Within r2SCAN, NaMgRhH6 (F-43m) is found to have a ΔHf of -0.38 eV per atom.

Rb3SmTb2S6 (C2/m) was studied in r2SCAN+rVV10, where its ΔHf equals -2.17 eV per atom.

Within r2SCAN, Ta2CuP (P2_1/m) is found to have a ΔHf of -0.53 eV per atom.

Within r2SCAN, Fe3Ni6Zn (P2_1/m) is found to have a ΔHf of -0.11 eV per atom.

Within r2SCAN, FePd12In3 (P4/mmm) is found to have a ΔHf of -0.39 eV per atom.

DyNiC2 (Amm2) was studied in r2SCAN, where its ΔHf equals -0.46 eV per atom.

MoFe4 (I4/m) was studied in r2SCAN, where its ΔHf equals 0.08 eV per atom.

CsTmMnCl6 (P312) was studied in r2SCAN+U+rVV10, where its ΔHf equals -2.24 eV per atom.